First-principles data

Calculations on a Ga atom (bonded to 5 O; 3.07 Å from the defect) at an O vacancy holding one H (charge +1; as H on metal; the missing O was bonded to 2 In and 1 Zn; nearest metals In at 1.7 Å, In at 2.4 Å, Ga at 3.1 Å, Zn at 3.3 Å and In at 3.6 Å) in amorphous InGaZnO4 of low density (4.75 g/cm³) with HSE06 on r2SCAN geometries (remark: such values missed their lab check; a learned potential made the glass) yield a quadrupole coupling C_Q of ⁷¹Ga of -17.3 MHz.